Calculated properties

- Sn monomer at a close-packed step on Cu(100): transition-state theory on r2SCAN+rVV10 (remark: this method missed its lab check on barriers; the prefactor is assumed, and may be tenfold off) exchange rate per path for step descent at 25 °C 36000 s⁻¹, exchange rate per path for step descent at 100 °C 1.3e+06 s⁻¹, exchange rate per path for step descent at 250 °C 8.2e+07 s⁻¹, exchange rate per path for step descent at 400 °C 8e+08 s⁻¹